First-principles data

## Mo(CO)₆(ads) on clean Pt(111), 0.94 intact molecules per nm²
vdW-DF2 results
remark: at best metastable, as a reacted form is lower in r2SCAN+rVV10
shortest bond from adsorbate C to surface Pt: 2.00 Å